* B3PAsSb (space group P3m1), -0.75% biaxial strain in the (0001) plane: MS-B86bl E(ε) − E(0) 1.800 meV per atom, direction-averaged in-plane stress σip (positive for tension) -2.577 GPa